DFT results

revTPSS predicts that Sn replacing Ni (Sn$_{\mathrm{Ni}}$) in vaesite (NiS$_2$) (1 out of 8) has a D(E) averaged from about 0.4 eV below to about 0.4 eV above E$_F$ of 0.685 states/eV per atom. DFT-PBE predicts that In$_2$GaAlSb$_4$ (Pmm2) has an average volume per atom of 33.5 Å³/atom.